DFT results

Formula, Space group, Functional, Remark, In₂Ga₃AlAs₆–In₂Ga₃AlSb₆ mixing energy (Cm endmembers as reference) [meV per atom]
AlGa₃In₂Sb₂As₄, "Cm, No. 8", PW91, doubtful: it includes the strain energy of another functional's geometry, 12.22
In2Ga3AlSb5As, Cm, DFT (r2SCAN), -, 20.41